Calculated properties

r²SCAN+rVV10 run on NaLaW2O8 (space group I-4), +1% uniaxial strain along [001] finished: theoretical smallest direct gap = 4.528 eV [measured: unstrained NaLaW2O8 (I41/a): optical gap = 4.07 eV (powder, UV absorption spectroscopy)]
r²SCAN run on Li₂InHg (space group Fm-3m, #225), P = 2 GPa finished: volume = 17.4 Å³ per atom
LDA run on Pb₂FeCoO₆ (space group Fm-3m, #225), P = 12 GPa finished: lattice constant a = 7.375 Å, density = 10.35 g/cm³, mean distance to the nearest neighbour = 1.995 Å, shortest distance from O to its first shell of neighbours = 1.842 Å, longest distance from O to its first shell of neighbours = 1.846 Å, change in volume = -5.278 %
PET-OMat-S (machine-learned potential) run on wurtzite-derived Zn₃WN₄, -3.6% (100) biaxial strain finished: volume = 12.1 Å³ per atom
GGA-PBEsol run on TaNbTiN3 (space group P-6m2) finished: density of states within about 0.4 eV of the Fermi level = 0.359 states/eV per atom
GGA-PBEsol run on Sn4S5Se3 (space group Cm), -1% biaxial strain in the (001) plane (remark: doubtful) finished: hole mass (harmonic mean over directions) = 0.560 m_e
GW (G0W0@PBE) run on InAlPSb (space group Pmm2, #25), +1.5% (010) biaxial strain finished: theoretical smallest direct gap = 0.756 eV
PET-MAD-S 1.6 (machine-learned potential) run on ordered PbS₀.₅Se₀.₅ (space group P4/nmm, #129), -0.75% (001) biaxial strain finished: volume = 27.8 Å³ per atom
rev-vdW-DF2 run on Cu2ClI (space group Amm2) finished: density = 5.824 g/cm³, mean distance to the nearest neighbour = 2.509 Å, lattice constant a = 3.873 Å, lattice constant b = 3.927 Å, lattice constant c = 10.85 Å, mean distance from the Cu site to its first shell of neighbours = 2.874 Å
r²SCAN+rVV10 run on CuSn₃O₄ (space group P4mm, #99), +1% (001) biaxial strain finished: volume = 16.4 Å³ per atom
HSE run on K₃NaTe₂O₆ (space group P-3, #147), -2.4% (0001) biaxial strain finished: theoretical band gap = 4.76 eV
GGA-PBEsol run on NiAg9 (space group P-6m2) finished: volume = 16.1 Å³ per atom
PBE+D3(BJ) run on Al4Se3S, sheet (remark: doubtful) finished: ionization potential = 6.00 eV
PET-OMAD-S (machine-learned potential) run on Ga5AlP6 (space group C222), +1.2% biaxial strain in the (001) plane finished: energy relative to the unstrained cell = 2.045 meV/atom, mean in-plane stress, positive in tension = 1.370 GPa
HSE06@PBE run on PbZrO₃ (lead zirconate) (space group Amm2, #38), +1.5% (100) biaxial strain finished: theoretical smallest direct gap = 4.032 eV
r²SCAN run on Ni₃In₃Sn₂ (space group Pm, #6), lattice fixed to that of Ni₃Ag₃Sn₂ finished: density of states within about 0.2 eV of the Fermi level = 0.428 states/eV per atom
PBE0 run on GeSi₂O₆ (space group C222, #21), P = 6 GPa finished: theoretical smallest direct gap = 7.314 eV
LDA run on Ba₂HfReO₆ (space group P4/mmm, #123), shear strain of +2.25% between the [110] and [001] directions finished: theoretical band gap = 0.00 eV
r²SCAN run on Co₃RuSiGe (space group Pm, #6) finished: density of states within about 0.4 eV of the Fermi level = 0.798 states/eV per atom, spin polarisation near the Fermi level = -33.27 %, largest spin moment on one atom = 1.378 μB
GGA-PBEsol run on YAl3N4 (space group P-43m) finished: mean electron mass = 0.26 electron masses
r²SCAN+D4 run on In2PAs (space group I-42d) finished: lowest optical phonon at the zone centre (negative if imaginary) = 58.79 cm⁻¹
PET-MAD-S 1.6+D3(BJ) (machine-learned potential) run on TiWO₅ (space group I4mm, #107), P = 9 GPa finished: volume = 16.0 Å³ per atom
EAM (force field) run on AgCuAl₂ (space group P-6m2, #187) (remark: doubtful: it relaxed to a cell whose proportions differ from the given one's by over 8%) finished: elastic constant C44 = 21.38 GPa, Poisson's ratio (Hill average) = 0.371, longitudinal speed of sound in a polycrystal = 4.869 km/s, transverse speed of sound in a polycrystal = 2.206 km/s, elastic Debye temperature = 296.3 K
PET-OMAD-S+D3(BJ) (machine-learned potential) run on BiAsSe₂Te (space group R3m, #160) finished: lowest optical phonon at the zone centre (negative if imaginary) = 58.51 cm⁻¹